DFT results

With DFT-r2SCAN, we obtain for the (010) surface plane of La₂Ni₂Ga (C2/c) (11.0 Å thick film) an E_vac − EF of 2.96 eV.
Calculations on the (0001) surface of Ni3Sn (P63/mmc) (8.4 Å film) with DFT-PBEsol yield an E_vac − EF of 4.86 eV.
With DFT-r2SCAN, we obtain for the (001) surface plane of AuAg (Pmma) (15.0 Å thick film) (remark: doubtful) an electronic density of states near the Fermi level (within about 0.2 eV) of 0.273 states/eV per atom.
Calculations on the (100) surface of SrIr2In2 (I4/mmm) (6.7 Å film) with DFT-PBEsol yield an electronic density of states near the Fermi level (within about 0.2 eV) of 0.449 states/eV per atom.
With DFT-HSE06, we obtain for Pt16Au2Ag9 (Cm) (middle pair) an electronic density of states near the Fermi level (within about 0.4 eV) of 0.596 states/eV per atom.
With PET-MAD-S 1.6 (machine-learned potential), we obtain for the (010) surface of Mg3Au2Zn4 (C2/m) (6.4 Å film) a surface formation energy of 1.06 J m-2.
With vdW-DF-C09, we obtain for the (100) surface of TiCoNiZn (I-4m2) (5.8 Å film) an electronic density of states near the Fermi level (within about 0.2 eV) of 0.997 states/eV per atom.
With SOGGA, we obtain for a substitutional chlorine impurity at the tellurium site (Cl_Te) in Cu₂AlTeSe₂ (Cm) (1/6 substitution) (remark: doubtful: it includes the strain energy of another functional's geometry) a substitution energy E_sub of -0.90 eV.
Calculations on a substitutional tellurium impurity at the sulfur site (Te_S) in kesterite CZTS (1/16 substitution) with DFT-HSE06 yield a calculated max. energy gap near EF of 1.331 eV and a calculated electronic gap between occupied and empty levels of 1.331 eV.
Calculations on As substituting for Sn (9-fold site) in Ca2NiSn2 (C2/m) (1 in 12) with vdW-DF-cx (remark: doubtful: it includes the strain energy of another functional's geometry) yield a substitution energy E_sub of -0.97 eV.
With DFT-HSE06, we obtain for IrSiTe (P2₁/c) a calculated Eg (direct) of 1.897 eV.
Calculations on the (100) surface of Rb2PtAs2 (Cmcm) (6.6 Å film) with HLE16 yield a valence band maximum below the vacuum level of 2.32 eV.
With PBEsol+SOC, we obtain for Ba2TiO4 (P21/c) a calculated max. energy gap near EF of 4.229 eV and a calculated electronic gap between occupied and empty levels of 4.229 eV.
With rev-vdW-DF2, we obtain for neutral lithium at an interstitial site (Liᵢ) in ordered WS₀.₅Se₁.₅ (Imm2) (24 atoms per supercell) a calculated electronic gap between occupied and empty levels of 0.000 eV.
With PET-OMat-S (machine-learned potential), we obtain for the (110) surface of Zr5Ti4Ir4 (I4/m) (14.9 Å film) a surface formation energy of 1.90 J m-2.
Calculations on lithium aluminate (I4₁/amd) with vdW-DF-cx yield a calculated max. energy gap near EF of 6.176 eV and a calculated electronic gap between occupied and empty levels of 6.176 eV.